| Compound | Space group | System | Theory | Result |
|---|---|---|---|---|
| Hf₆C₂N₅ | R3̄m | no spin | r2SCAN | computed bandgap 0.00 eV |
| AlOsFeTa | F4̄3m | - | r2SCAN | shear modulus G 151 GPa; elastic modulus 381 GPa |
| Ni₂K₂Si₂O₇ | C2/m | - | r2SCAN+U | mass per unit volume 3.37 g/cc; ΔE vs. competing phases 63 meV per atom |
| OsRe₁₀C₃N₂ | P6̄m2 | - | r2SCAN | atomic volume 11.7 Å^3/atom |